Computed values

Compound	Case	Functional	Remark	Mean reaction energy (from zero up to this coverage) [eV]
initially clean Ru(0001) after adsorption of 1.3 Br atoms per nm²	reaction 1/2 Br2(g) → Br(surface), 0.76 nm² cell	r²SCAN+rVV10	this method missed its lab check	-2.75